Y3TiN4 [#65], on the lattice of Y3ZrN4
functional: WC
DOS within ~0.2 eV of EF: 0.211 states/eV per atom

Sc3RuAg2 [#123], +2% uniaxial strain along [001]
functional: HSEsol
DOS within ~0.2 eV of EF: 0.512 states/eV per atom
strain energy Es: 2.320 meV/atom
σ (uniaxial, tension positive): 2.183 GPa

PtPdIn [C2/m]
functional: SG4
DOS within ~0.2 eV of EF: 0.337 states/eV per atom

ZrRhNiZn [#216]
functional: HSE06
DOS within ~0.2 eV of EF: 0.567 states/eV per atom
mean Fermi speed: 4.992 10⁵ m/s

1T-PdSe2 [#164], +2% uniaxial strain along [0001], other dimensions held
functional: LDA
DOS within ~0.2 eV of EF: 0.410 states/eV per atom
mean Fermi speed: 5.806 10⁵ m/s
strain energy Es: 2.226 meV/atom
σ (uniaxial, tension positive): 1.789 GPa

TiRu6Rh [#225]
functional: LDA
DOS within ~0.2 eV of EF: 1.001 states/eV per atom

HfZr2Ni [#123]
functional: HISS
DOS within ~0.2 eV of EF: 0.877 states/eV per atom
mean Fermi speed: 3.075 10⁵ m/s

ScTiCu4GaAl [#123]
functional: rMS-RPBEl
DOS within ~0.2 eV of EF: 0.281 states/eV per atom